First-principles data

| Crystal | Symmetry | Case | Functional | Remark | Result |
|---|---|---|---|---|---|
| half-Heusler HfPtPb (110) | - | 9.1 Å film | PET-MAD-S 1.6 (machine-learned potential) | - | surface energy 1.6 J/m2 |
| TaNbO5 | Pmc2_1, No. 26 | - | PBEsol | - | energy of mixing from Ta2O5 and Nb2O5 in the Pbam structure 1.169 meV/atom |
| Ga3AlP3Sb | Amm2 | neutral Sb-on-Al antisite, 32-atom cell | r²SCAN | - | theoretical gap between filled and empty levels 0.000 eV |
| Ti4Mo3 | Cm, No. 8 | - | HSE06 | doubtful: it includes the strain energy of another functional's geometry | formation energy -0.1 eV/atom |